Calculated properties

Cr3C (Pnma), dilute Si solute by r2SCAN meta-GGA (remark: it replaces Cr) -> enthalpy of dissolution per solute atom at saturation 0.83 eV, volume change of the host lattice -0.3 Å³ per solute atom
CrB-type vanadium monoboride, Mo in dilute solid solution by r2SCAN meta-GGA (remark: it replaces V) -> enthalpy of dissolution per solute atom at saturation 0.00 eV, volume change of the host lattice 2.9 Å³ per solute atom
rocksalt scandium monoselenide (Fm-3m), Si in dilute solid solution by r2SCAN meta-GGA (remark: it replaces Se) -> enthalpy of dissolution per solute atom at saturation 0.04 eV, volume change of the host lattice 2.9 Å³ per solute atom
Y5Sn3 (P6_3/mcm), Ca in dilute solid solution by r2SCAN meta-GGA (remark: it replaces Y) -> enthalpy of dissolution per solute atom at saturation 0.10 eV, volume change of the host lattice 2.5 Å³ per solute atom